We ran r2SCAN on cubic MgO<sub>2</sub> and found that its enthalpy of formation is -1.87 eV atom⁻¹. Experiment gives it a formation enthalpy of -148.9 kcal/mol (298 K).
When RbGaTe<sub>2</sub> (I-42d, No. 122) is calculated with r²SCAN+rVV10, the enthalpy of formation is -0.80 eV atom⁻¹.
When ordered Cs<sub>0.5</sub>Li<sub>0.5</sub>Zn<sub>6</sub>Al (Cm, No. 8) is calculated with r²SCAN+rVV10, the enthalpy of formation is -0.01 eV atom⁻¹.
When Ba<sub>20</sub>OTe<sub>19</sub> (P-1, No. 2) is calculated with r²SCAN+rVV10, the enthalpy of formation is -2.12 eV atom⁻¹.